Simulation summary

Calculations on TiRe (110) (Pm-3m, No. 221) with r²SCAN yield a surface energy γ of 2.9 J m⁻².
Calculations on Na2Ca11Mg21Ga2O36 (10-11) (P3m1, No. 156) with r²SCAN yield a surface energy γ of 1.8 J m⁻².
With r²SCAN, we obtain for Ba2Th3O8 (10-2) (P-1, No. 2) a surface energy γ of 0.7 J m⁻².
With r²SCAN, we obtain for the (21-31) surface of FeCoP (P-62m) a surface energy γ of 1.9 J m⁻².
With r²SCAN, we obtain for Mg2Ti6C7 (111) (Fm-3m, No. 225) a surface energy γ of 0.6 J m⁻².
With r²SCAN, we obtain for the (210) surface of Ir2Si (Fm-3m) a surface energy γ of 2.3 J m⁻².
With r²SCAN, we obtain for CaLaMgTaO6 (10-1) (Pc, No. 7) a surface energy γ of 1.4 J m⁻².
Calculations on ZnInGaON2 (100) (Cc, No. 9) with r²SCAN yield a surface energy γ of 1.3 J m⁻².